An O atom (bonded to 1 In, 1 Ga and 1 Zn; 1.59 Å from the defect) at an O vacancy holding two H (charge +2; as one H on metal and a hydroxyl; the missing O was bonded to 3 In and 1 Zn; nearest metals Zn at 1.7 Å, In at 2.2 Å, In at 2.3 Å, In at 2.5 Å and Zn at 3.0 Å) in amorphous InGaZnO4 was studied in DFT-r2SCAN (remark: not checked against measurements; a learned potential made the glass; without the cell's charged background, about 0.2 eV higher per unit of positive charge; with the core hole its sign may differ), where its O 1s binding energy shift in the initial-state approximation, relative to the O mean in the pristine film equals 0.00 eV and its initial-state O 1s core-level shift (CLS) from the same atom's binding energy in the pristine structure equals 0.30 eV.